Simulation summary

compound	symmetry	case	theory	remark	result
Pca2_1 HfO2:Ta with 12.5% Ta and 3.12% charge-compensating vacancies, both on the cation sublattice	-	fully relaxed, single Hf27Ta4O64 SQS	DFT (r2SCAN)	not checked against measurements	mean optical permittivity 4.81
non-crystalline In–Ga–Zn oxide with [In]:[Ga]:[Zn] = 2:1:1	-	O atom (bonded to 4 In; 2.41 Å from the defect) at an O vacancy (charge +2; the missing O was bonded to 3 In and 1 Zn; nearest metals In at 2.2 Å, In at 2.2 Å, In at 2.4 Å, Zn at 2.9 Å and In at 3.6 Å)	HSE06 on r2SCAN geometries	such values missed their lab check; a learned potential made the glass; includes a lasting rearrangement of the glass	quadrupole coupling C_Q of ¹⁷O 4.05 MHz
amorphous InGaZnO4	-	In atom (bonded to 6 O; 3.10 Å from the defect) at interstitial H (charge +1; as a hydroxyl; nearest metals Zn at 2.5 Å, Zn at 2.5 Å, In at 2.6 Å, In at 2.8 Å and In at 3.1 Å)	LAK on r2SCAN geometries	such values missed their lab check, which had only other elements; a learned potential made the glass; includes a lasting rearrangement of the glass	quadrupole coupling C_Q of ¹¹⁵In -90 MHz
C_i at the Σ3 (111)[1-10] STGB in CsCl-type RuAl	-	solute concentration per unit boundary area: 1.62 nm⁻²	r2SCAN + Landauer transport	this method missed its lab check on pure metals' clean boundaries; the solute hardly binds there; the solute's site lies off the boundary plane; may not be converged	specific resistance added to the clean boundary's 0.020 fΩ m²; specific resistance 1.53 fΩ m²; mean electron reflection probability 67.9 %; Landauer conductance per area 0.4454 ×10¹⁵ S/m²
pristine Ru(0001)	-	(1,3-cyclohexadiene)(p-cymene)ruthenium adsorbed on a full inhibitor layer of acetic acid (bound by AcOH → C2H3O2* + ½ H2; 7.6 per nm²), less one molecule per cell,, cell footprint 1.57 nm²	rev-vdW-DF2//r2SCAN+rVV10	not checked against measurements	molecular adsorption energy (negative if bound) -0.48 eV
slab model of the tetragonal HfO2 (112) surface (P42/nmc, free-standing, 8 cation layers)	-	hkl in the 3.6 × 3.6 × 5.2 Å cell setting, 1 HF/36 Å² adsorbed on each face	r2SCAN+rVV10	not checked against measurements; it may have no barrier to the lower form; only metastable	surface stress along the cell's 5.04 Å edge (positive if tensile) -2.04 N/m; surface stress perpendicular to the cell's 5.04 Å edge (positive if tensile) 3.09 N/m; magnitude of the shear surface stress along the cell's 5.04 Å edge 0.54 N/m
Co adatom on a free-standing 1H-WSe2 monolayer with a nearest-neighbour Se divacancy in the top layer	-	-	RPBE on r2SCAN+rVV10 geometries	not checked against measurements; assumes that the spin changes freely	barrier to pass through the sheet from where it lands (from above) 2.86 eV; barrier to pass through the sheet from where it lands (from below) 0.98 eV
gas-phase dissociation Mo(CO)3(CNMe) → Mo(CO)2(CNMe) + CO	-	CNMe: methyl isocyanide	r2SCAN-D4//ωB97X-D3(BJ)	not checked against measurements	bond dissociation energy at 0 K 2.01 eV
zincite (ZnO)	-	H interstitial defect complexed with Li replacing Zn, charge 0, C3v symmetry, atom: the defect's H, with 1 O as neighbours	DFT (r2SCAN)	-	on-site force constant (stiffest axis, with all other atoms held) 48.9 eV/Å²; on-site force constant (middle axis, with all other atoms held) 1.46 eV/Å²; on-site force constant (softest axis, with all other atoms held) 1.43 eV/Å²; harmonic zero-point energy with H less that with D 86 meV
H-covered Si(111)	-	reaction SiHCl3(g) + H* → SiHCl2* + HCl(g) (exchange with a surface group; the two bonds swap partners) at a surface Si atom, 1.15 nm² cell	r2SCAN+rVV10	-	zero-point correction to the activation barrier (from the adsorbed state) -0.08 eV; zero-point correction to the transition-state energy (relative to the separated reactants) -0.07 eV; zero-point correction to the adsorption energy before reaction 0.01 eV; zero-point correction to the reaction energy (from the separated reactants to the separated products) -0.05 eV
α-Si3N4	-	vanadium replacing Si, Wyckoff position 6c, coordinated by 4 N at an average distance of 1.74 Å	DD-RSH-CAM	-	distance from the V atom to its nearest neighbour, N (charge -2) 1.98 Å; displacement of the V atom from the lattice site (charge -2) 0.24 Å; distance from the V atom to its nearest neighbour, N (charge -4) 2.07 Å; displacement of the V atom from the lattice site (charge -4) 0.41 Å
polar orthorhombic (Pca21) Hf0.5Zr0.5O2 with Sc on 12.5% of the cation sites and compensating vacancies on 3.12% of the O sites	-	no applied stress, one quasirandom Hf14Zr14Sc4O62 supercell, single-domain homogeneous reversal, Pbcm-mediated, O crossing from one side of the cation planes to the other	DFT-PBEsol	not checked against measurements	switching barrier 175.9 meV per formula unit; energy of the reversed state relative to the start, with the dopants left in place 14.5 meV per formula unit; spontaneous polarization (half the charge switched along c) 72.9 μC/cm²
e + Hf(NCO) → Hf+ + NCO- + e (ion-pair production, gas phase)	-	-	B2GP-PLYP-D3(BJ)//ωB97X-D3(BJ)	not checked against measurements; an atom's spin-orbit lowering may be too small	thermochemical threshold energy at 0 K 8.32 eV
dissociation of SiH2N(C(CH3)(NCH3))(CH3)* into Me-amd* and SiH2* on Si-terminated CoSi2(111)	-	Me-amd: N,N'-dimethylacetamidinate	r2SCAN+rVV10//rev-vdW-DF2	not checked against measurements	reaction energy (each species adsorbed separately) 0.13 eV
Y2Au2In	P4/mbm, no. 127	relaxed using the r2SCAN functional	hybrid DFT (HSE06)	-	ballistic conductance per area (across the (001) plane) 0.627 ×10¹⁵ S/m²; ballistic conductance per area (across the (100) plane) 0.293 ×10¹⁵ S/m²; ballistic conductance per area (across the (110) plane) 0.283 ×10¹⁵ S/m²; ballistic conductance per area (across the (101) plane) 0.600 ×10¹⁵ S/m²; ballistic conductance per area (across the (111) plane) 0.576 ×10¹⁵ S/m²
α-cristobalite SiO2(101) slab bearing 4.9 single silanols (≡Si-OH) per square nanometer of surface	-	gain peak (mostly the O-H stretch of weakly hydrogen-bonded OH bonded to Si) in the infrared difference spectrum (after less before, reacting groups only, field normal to the surface, 20 cm-1 line width) of the step O-MoCl4* + H2O → O-MoCl3(OH)* + HCl (earlier: MoCl5 binds at O-H and loses Cl as HCl), cell covering 1.6 square nanometres	r2SCAN+rVV10	not checked against measurements; the product may have lower forms	infrared intensity gained (per cell, as that of one line of the same height) 84 km/mol
one added water molecule (whole or as two hydroxyls) in amorphous In-Ga-Zn oxide (In:Ga:Zn = 2:3:1)	-	at a site beside a void where it rests at charge 0 as a whole molecule, with O bonded to In at 2.26 Å, Fermi level at the conduction band minimum, against water vapour	DFT (r2SCAN)	a learned potential made the glass; not checked against measurements, and a related check on crystals missed; without dispersion; one site in one model	formation energy (charge 0) -0.60 eV
Cl adsorbed on clean InP(110), coverage 1.4 nm⁻²	-	removal of one surface atom as InCl(g), simulation cell with a 1.47 nm² cross-section parallel to the surface	rev-vdW-DF2//r2SCAN+rVV10	not checked against measurements; an upper bound	removal energy (at the easiest site found, with any ligands taken from the surface) 2.09 eV
Yb-doped, O-deficient tetragonal ZrO2 (P42/nmc) with Yb on 18.8% of cation sites and compensating vacancies on 4.69% of O sites	-	fully relaxed, single Zr26Yb6O61 SQS	hybrid DFT (HSE06)	not checked against measurements; the tetragonal cell is distorted, and is tetragonal only on average; nearer to cubic than to tetragonal	shortest edge of the pseudocubic cell 5.131 Å; middle edge of the pseudocubic cell 5.132 Å; longest edge of the pseudocubic cell 5.138 Å
a-Ta2O5 with a surface OH coverage of 4.7 per nm²	-	reaction O-H* + Ru(EtCp)2 → O-Ru(EtCp)* + EtCpH (Ru(EtCp)2 = bis(ethylcyclopentadienyl)ruthenium) at a full inhibitor layer of (dimethylamino)trimethylsilane (bound by SiMe3(NMe2) + H* → SiC3H9* + C2H7N; 3.9 per nm²), less one molecule per cell,, 1.27 nm² supercell, gas pressure 10 Pa	transition-state theory on HSE06-D3(BJ)//r2SCAN+rVV10	not checked against measurements; crowded by its periodic images; one patch of a glass that a learned potential made; the slab has a lower form; with estimated vibrations	Arrhenius activation energy of the reaction from the adsorbed state (250 °C) 2.82 eV; log10 of the rate constant of the reaction from the adsorbed state in s⁻¹ (250 °C) -15.1
V(NEtMe)4 adsorbed on hydroxylated α-Al2O3(0001), with 15.3 bridging OH per nm²	-	non-dissociative adsorption, θ = 0.73 nm⁻²	rev-vdW-DF2//r2SCAN+rVV10	not checked against measurements	adsorption energy (negative if bound) -0.83 eV
the aqueous cleavage of the Si-O bond of Si(OSiH3)2(OH)-OSiH3 (a cluster model of SiO2) by OH⁻ with N(CH3)4⁺	-	3 further explicit waters, etchant at 1 mol/L, its parts already together, associative path	r2SCAN-D4/SMD//B3LYP-D4	this method missed its lab check	Gibbs energy of the reactant complex relative to the separated reactants (25 °C) -27.4 kJ/mol; Gibbs energy of the first transition state relative to the separated reactants (Si-O forms and H transfer, 25 °C) 38.1 kJ/mol; Gibbs energy of the intermediate relative to the separated reactants (adduct, 25 °C) -5.3 kJ/mol; Gibbs energy of the second transition state relative to the separated reactants (Si-O breaks, 25 °C) 14.2 kJ/mol; Gibbs energy of the product complex relative to the separated reactants (25 °C) -23.8 kJ/mol
bare W(110)	-	bis(cyclopentadienyl)dimethylhafnium adsorbed on a full inhibitor layer of aniline (bound by aniline → C6H6N* + ½ H2; 2.0 per nm²), 1.48 nm² cell, gas at 10 Pa	transition-state theory on r2SCAN+rVV10	not checked against measurements; with estimated vibrations	log10 of the equilibrium fractional coverage by the intact molecule, ignoring reactions (250 °C) -5.2
TaSi2	P6222, no. 180	vacancy-mediated Si self-diffusion jump, jump distance 2.55 Å, fractional displacement (0.32, 0.16, 0.33)	DFT (r2SCAN)	not checked against measurements	energy barrier 0.91 eV